First-principles data

Cs3LaBi2O6 in P-3m1 by r2SCAN+rVV10 shifted to the HSE06 gap -> refractive index for 589 nm light polarised normal to the c axis 2.04, nc(589 nm) 1.98